Calculations on C4 Ge4 Pb1 Si7 [P3m1] with DFT (PBEsol) yield an average DOS within approximately ±0.4 eV of the Fermi level of 0.257 states/eV per atom.
Calculations on C2 Pb1 Si1 [R3m] with DFT (PBEsol) yield an E_f of 0.83 eV per atom.
With DFT (PBE), we obtain for δ-divanadium pentoxide an average distance from the V site to its 6 nearest neighbors of 1.931 Å.
Calculations on Mo2 Se3 Te1 [Pmn21] with r2SCAN+rVV10 (remark: doubtful: it includes the strain energy of another functional's geometry) yield an E_f of -0.62 eV per atom.
With DFT (PBE), we obtain for ZrCd2 [I4/mmm] a min. optical phonon freq. at Γ (imag. as negative) of 85.28 cm-1.
With DFT (PBE), we obtain for Ge4 Hf1 Nb1 [F222] (+1.5% (001) biaxial strain) an average DOS within approximately ±0.2 eV of the Fermi level of 0.327 states/eV per atom, a strain-induced change in total energy of 4.835 meV per atom and a mean in-plane stress (negative in compression) of 3.142 GPa.
With DFT-LDA, we obtain for m-zirconium(IV) oxide (under biaxial strain of -2.25% in the (010) plane, other dimensions fixed) (remark: doubtful) an average electron effective mass of 1.31 m_e.
With DFT (PBEsol), we obtain for Al5 Co1 Ir1 [Cm] an average distance from the Ir site to its 12 nearest neighbors of 2.721 Å.
Calculations on Al2SeS [Pmn21] (-1.6% uniaxial strain along [100]) with DFT-LDA (remark: doubtful: it relaxed to a cell whose proportions differ from the given one's by over 8%) yield an atomic volume of 22.9 Å³ per atom.
With DFT (PBEsol), we obtain for Mo1 O5 W1 [C2/m] (C2/m chemical order, 71% hetero-pairs) an atomic volume of 13.1 Å³ per atom.
Calculations on Al3 Ga2 N6 Sc1 [Cm] with DFT (PBE) (remark: doubtful) yield a hole effective mass m_h* harmonically averaged over directions of 0.826 m_e.
Calculations on alpha-aluminum(III) oxide [R-3c] with DFT (PBEsol) yield an average electron effective mass of 0.38 m_e.